| formula | symmetry | system | functional | result |
|---|---|---|---|---|
| Zn3SSe2 | I-4m2 | - | DFT-r2SCAN | a 3.942 Å; c 16.71 Å |
| tungsten digermanide | - | (101)-oriented film, slab thickness of about 12 Å | DFT-PBEsol | a 3.305 Å; unit cell dimension b 8.834 Å; mean nearest-neighbor separation 2.640 Å; thickness between the outermost atoms 11.20 Å |
| MgAu2F8 | C2/m | - | HSE06+D3 | a 8.938 Å; unit cell dimension b 6.474 Å; c 5.465 Å; crystallographic density Dx 6.104 g cm⁻³; mean nearest-neighbor separation 1.928 Å; conventional-cell β 101.1 deg |
| C2GeHf4S | P-6m2 | - | DFT-r2SCAN | a 3.336 Å; c 12.75 Å |
| YScSe2 | R-3m | - | DFT-r2SCAN | a 3.974 Å; c 19.40 Å |
| Ti8AlC4 | C2/m | - | DFT-r2SCAN | a 14.97 Å; unit cell dimension b 3.114 Å; c 10.59 Å |
| Ga3Pt4SbSr2 | P-4m2 | - | DFT-r2SCAN | a 4.515 Å; c 10.11 Å |
| half-Heusler ZrPdGe | F-43m | Sc substituting for Zr, 1 in 8 | DFT-r2SCAN | a 6.134 Å; average bond length at the dopant site (4 nearest neighbors) 2.666 Å; lattice volume change on a per-atom basis 0.065 % |
| LaCu2As2 | Fmmm | - | DFT-r2SCAN | a 5.699 Å; unit cell dimension b 5.697 Å; c 11.53 Å; crystallographic density Dx 7.381 g cm⁻³; mean nearest-neighbor separation 2.603 Å; As–neighbour distance averaged over the 4 closest atoms 2.450 Å |
| AsIn3P2 | Pm | Sb_P defect (site 3 of 4), Sb doping level: 6.25% | DFT-r2SCAN | a 7.345 Å; unit cell dimension b 4.241 Å; c 10.39 Å; average bond length at the dopant site (4 nearest neighbors) 2.763 Å; lattice volume change on a per-atom basis 1.339 % |
| CN5Nb4V2 | P3m1 | P_N defect (site 4 of 5), on 1 of 20 sublattice sites | DFT-r2SCAN | a 2.956 Å; c 16.32 Å; average bond length at the dopant site (7 nearest neighbors) 2.344 Å; lattice volume change on a per-atom basis 2.219 % |
| RaS2Sr | R-3m | As_S defect, on 1 of 14 sublattice sites | DFT-r2SCAN | a 4.498 Å; c 21.99 Å; average bond length at the dopant site (6 nearest neighbors) 3.264 Å; lattice volume change on a per-atom basis 1.170 % |